DFT results

Q: What does LDA give for tetragonal (P42/nmc) ZrO2 with Sn on 3.12% of the cation sites and uncompensated vacancies on 3.12% of the O sites (stress-free, one quasi-random Zr31SnO62 cell) (remark: not checked against measurements)?
A: The theoretical E_g (counting any defect levels) is 1.4 eV.

Task: estimate the PBEsol ΔSCF on r2SCAN geometries result for substitutional C on the O site (C(O)) in rutile tin(IV) oxide (charge +4, atom: Sn with 5 O at 1.99 to 2.36 Å and 1 C at 2.35 Å, 2.1 Å from the defect) (remark: such values missed their lab check, which had only other elements; metastable, as the same atoms form a lower defect; a lower, rearranged state exists).
Answer: Sn 3d BE shift vs. pristine crystal 1.41 eV

Task: estimate the PBE0-D3(BJ)//ωB97X-D3(BJ) result for the SbOCl + O channel of gas-phase SbO2Cl dissociation (remark: not checked against measurements).
Answer: dissociation energy at 0 K 2.09 eV

Task: estimate the optB88-vdW//rev-vdW-DF2 result for Cu(Me-amd) adsorbed on Al-terminated θ-CuAl2(001) (Me-amd: N,N'-dimethylacetamidinate) (remark: the same calculation in rev-vdW-DF2 missed its lab check; some starts fell apart, so it may be short-lived).
Answer: energy of adsorption (negative = exothermic) -4.48 eV and formation energy relative to Cu(s), CH4(g), NH3(g) and H2(g) 2.91 eV